MgCuZn2Se4 (I-42m), (100) surface plane, 5.6 Å thin film; r²SCAN+D3(BJ) (remark: doubtful: it includes the strain energy of another functional's geometry); E_surf 1.16 J/m2
Y2Zr2N3 (C2/m); DFT-r2SCAN; a 11.47 Å; b-axis lattice constant 3.400 Å; cell length c 5.755 Å; mass per unit volume 6.163 g/cm3; average nearest-neighbor distance 2.287 Å; β (conventional cell) 105.0 deg
Nb4Co5Sb5 (I-4); DFT-HSE06; theoretical maximum bandgap in the neighbourhood of the Fermi energy 1.499 eV; theoretical E_LUMO − E_HOMO 1.499 eV
MgLa12In3 (P4/mmm), neutral V_La (site 4 of 5), calculated in a cell of 32 atoms; DFT-PBEsol; DOS within ~0.4 eV of EF 1.287 states/eV per atom
NiAgAl3 (P3m1), neutral V_Ag, calculated in a cell of 45 atoms; DFT (LDA); DOS within ~0.4 eV of EF 0.226 states/eV per atom
Mn2Rh3Ge (P-3m1); BEEF-vdW (remark: doubtful: it includes the strain energy of another functional's geometry); enthalpy of formation -0.39 eV/atom
Zr5AlPb2 (I4/mcm), (101) surface plane, 12.3 Å thin film; r²SCAN+rVV10; theoretical VBM–CBM gap 0.00 eV
2H-YCuO2 (P63/mmc), Sr substituting for Y, 1 in 8; DFT-r2SCAN; theoretical maximum bandgap in the neighbourhood of the Fermi energy 3.145 eV; theoretical E_LUMO − E_HOMO 0.000 eV [experiment: undoped YCuO2 (phase not stated): optical gap 3.5 eV]